First-principles data

At the r2SCAN with HSE06 band edges level, IrSn/c-BN(110) (remark: this method failed its lab check) shows a Schottky barrier height for electrons of 1.53 eV and a Schottky barrier height for holes of 4.25 eV.

According to r2SCAN+rVV10, the P63/mmc Ti(0001)/R3m GeTe(11-20) interface has a shortest film–substrate distance of 2.43 Å and an interfacial dipole of 0.54 eV.

According to r2SCAN+rVV10 with HSE06 band edges, a R3m InSe(0001)/P212121 Rb2S5(001) heterostructure has a band offset VBM(film) − VBM(substrate) of -0.30 eV and a band offset CBM(film) − CBM(substrate) of -1.93 eV.

At the r2SCAN+rVV10 level, the P63/mmc Ho(0001)/Cmc21 HfGeTe4(010) interface (remark: this method failed a lab check: work of separation) shows an ideal work of separation of 1.92 J/m^2.

At the r2SCAN+rVV10 level, the P-421c Pd4Se(100)/F-43m AlAs(110) interface (remark: this method failed a lab check: work of separation) shows an ideal work of separation of 2.29 J/m^2.

According to r2SCAN+rVV10, I4/mcm Ir3Si(101) on P63mc CdBr2(0001) [4H polytype] (remark: this method failed a lab check: work of separation) has an ideal work of separation of 0.40 J/m^2.

According to r2SCAN+rVV10 with HSE06 band edges, Im-3m Fe(110) on P63/mmc WS2(0001) (remark: this method failed a lab check: a barrier's change between two metals on one substrate) has a Schottky barrier height for electrons of 0.70 eV and a Schottky barrier height for holes of 0.81 eV.

According to r2SCAN+rVV10, monolayer HfS2 on ZrC(100) has an ideal work of separation (unrelaxed) of 0.648 J/m^2, a vertical distance between the monolayer and the surface of 2.983 Å, a contact work function of 3.966 eV and a change in vacuum level upon adsorption of the 2D material of 1.088 eV.

At the r2SCAN+rVV10 with HSE06 band edges level, P6/mmm YSi2(10-11) deposited on P63cm YInO3(11-20) (remark: this method failed a lab check: a barrier's change between two metals on one substrate) shows a Schottky barrier height for electrons of 0.16 eV and a Schottky barrier height for holes of 3.41 eV.

According to r2SCAN+rVV10 with HSE06 band edges, an I-42d AgAlTe2(101)/P21/m HfSe3(001) heterostructure has a band offset VBM(film) − VBM(substrate) of 0.32 eV and a band offset CBM(film) − CBM(substrate) of 1.45 eV.

According to r2SCAN+rVV10, Pd(001) on Si-ended La2SiO5(010) (X1 oxyorthosilicate structure) (remark: this method failed a lab check: a work of adhesion's change between two substrates) has an ideal work of separation of 1.02 J/m^2, an interfacial work of adhesion (bounded above by 2γ of the metal) of 1.02 J/m^2 and a wetting angle θ of 121 deg.

At the r2SCAN+rVV10 level, Pm-3m ScAl3(111) on P41212 SiO2(101) shows a shortest film–substrate distance of 1.91 Å and an interfacial dipole of -1.98 eV.

According to HSE06+SOC, the Al0.0625In0.9375P/InAs interface grown on InP(001) has a band offset CBM(second layer) − CBM(first layer) of -0.558 eV, a band offset VBM(first layer) − VBM(second layer) of -0.607 eV, a calculated band gap E_g of the first layer of 1.483 eV and a calculated band gap E_g of the second layer of 0.319 eV.

At the r2SCAN+rVV10 level, the Fd-3m Ge(111)/Fm-3m HfO2(111) interface shows an ideal work of separation of 0.93 J/m^2, a shortest film–substrate distance of 1.87 Å and an interfacial dipole of 0.02 eV.

At the r2SCAN+rVV10 level, the Cmc21 Si2N2O(010)/Fm-3m Ni(111) interface (remark: an idealized interface; this method failed its lab check) shows a relaxed-ion interfacial 1/C of -1.7 m²/F and an excess equivalent oxide thickness Δt_eq with ions relaxed in the field of -0.6 Å.

At the r2SCAN+rVV10 level, the I-42m Zr3GeO8(001)/P43212 ZnP2(001) interface shows an ideal work of separation of 0.85 J/m^2, a shortest film–substrate distance of 2.09 Å and an interfacial dipole of -0.03 eV.